Calculated properties

Cd4MgTe5 [I-4m2]
functional: r²SCAN+rVV10
κ_L along a at 300 K (BTE, r2SCAN): 3.77 W m-1 K-1
phonon thermal conductivity along b at 300 K from r²SCAN Boltzmann transport calculations: 3.77 W m-1 K-1
lattice thermal conductivity κ_L in the c direction at 300 K from the phonon BTE with the r2SCAN functional: 3.02 W m-1 K-1
r2SCAN BTE mean free path Λ_50 at 50% thermal conductivity accumulation at 300 K: 125.8 nm
κ_L (avg., isotopically pure, 300 K, r2SCAN-BTE): 3.57 W m-1 K-1
4-phonon to total scattering rate ratio for heat-carrying modes (phonon BTE, r2SCAN, 300 K): 31.4 %

V2CrMnSi [P212121]
functional: r2SCAN
remark: without scattering by electrons or spins; metallic, and in good metals electrons carry most of the heat; the lattice part leaves out scattering by electrons, so may be too high
κ_L along a at 300 K (BTE, r2SCAN): 5.26 W m-1 K-1
phonon thermal conductivity along b at 300 K from r²SCAN Boltzmann transport calculations: 4.54 W m-1 K-1
lattice thermal conductivity κ_L in the c direction at 300 K from the phonon BTE with the r2SCAN functional: 5.60 W m-1 K-1
κ_L (avg., isotopically pure, 300 K, r2SCAN-BTE): 5.15 W m-1 K-1
phonon thermal conductivity κ_ph in the direction where it is highest, from the Boltzmann equation with r2SCAN at 300 K: 5.60 W m-1 K-1

ScCuBaS3 [Cmcm]
functional: r2SCAN
κ_L along a at 300 K (BTE, r2SCAN): 4.31 W m-1 K-1
phonon thermal conductivity along b at 300 K from r²SCAN Boltzmann transport calculations: 2.37 W m-1 K-1
lattice thermal conductivity κ_L in the c direction at 300 K from the phonon BTE with the r2SCAN functional: 2.76 W m-1 K-1
r2SCAN BTE mean free path Λ_50 at 50% thermal conductivity accumulation at 300 K: 16.8 nm
κ_L (avg., isotopically pure, 300 K, r2SCAN-BTE): 3.17 W m-1 K-1
4-phonon to total scattering rate ratio for heat-carrying modes (phonon BTE, r2SCAN, 300 K): 8.6 %

MoLiO2 [P-1]
functional: r2SCAN
κ_L along a at 300 K (BTE, r2SCAN): 9.51 W m-1 K-1
phonon thermal conductivity along b at 300 K from r²SCAN Boltzmann transport calculations: 8.13 W m-1 K-1
lattice thermal conductivity κ_L in the c direction at 300 K from the phonon BTE with the r2SCAN functional: 4.22 W m-1 K-1
r2SCAN BTE mean free path Λ_50 at 50% thermal conductivity accumulation at 300 K: 27.8 nm
κ_L (avg., isotopically pure, 300 K, r2SCAN-BTE): 7.22 W m-1 K-1
4-phonon to total scattering rate ratio for heat-carrying modes (phonon BTE, r2SCAN, 300 K): 14.0 %